compound & system & functional & remark & minimum interatomic distance to Pb [Å] \\
\hline
extra Pb atom in organosilicate glass (SiCOH) with CH$_{2}$ as a quarter of its bridges & net charge 0, mean of per-cell minimum-energy sites & r²SCAN & this method missed its lab check; the glass is a bond-switching model & 1.86 \\